Calculated properties

We ran r2SCAN on a (010) slab of LiAuS2 (lithium gold sulfide) (C2/m) (slab thickness = 12.4 Å) and found that its ionization energy is 4.95 eV.
When the (101) surface of Ge2Si (I41/amd) (11.6 Å film, hydrogen-capped) is calculated with PBEsol, the ionization energy is 4.42 eV.
We ran r2SCAN on a (11-20) slab of V2SiN2S2 (P-6m2) (slab thickness = 7.5 Å) and found that its ionization energy is 5.57 eV.
When a (001) slab of alpha-TeVO4 (slab thickness = 12.1 Å) is calculated with r2SCAN, the ionization energy is 5.23 eV.